near-interface V_O, amorphous HfO2 on 1L WS2 (site in the amorphous HfO2 film, 5.1 Å off interface 2, CN = 3 (Hf)) was studied in TASK (remark: one site in one model; one charge is only metastable; the same calculation in HSE06 missed its lab check), where its Fermi level at the +1/0 charge-state crossover, relative to the monolayer WS2 VBM equals 2.43 eV.